{"compound": "initial TS of Ta–N bond breaking in TaO(OH)2–NHTaO(OH)2 (cluster model of oxidised TaN_x surface) by HF in aqueous solution", "system": "3 further explicit waters, etchant at 1 mol/L, a path on which the metal first binds the new group; at this point: Ta-F forms and H transfer", "method": "ωB97M-V/SMD//B3LYP-D4", "WBI of the Ta–N bond to the leaving group": 0.44, "Ta-F WBO (bond being formed)": 0.06}